Computed values

We ran hybrid DFT (HSE06) on Mg2PtAg intermetallic (space group Pmmm) and found that its density of electronic states g(E) within roughly 0.2 eV on either side of the Fermi level is 0.237 states/eV per atom and its mean magnitude of the group velocity on the Fermi surface is 10.84 10⁵ m/s.
When CaIn2TiO6 (space group R3) is calculated with TASK, the electron effective mass is 2.77 m0.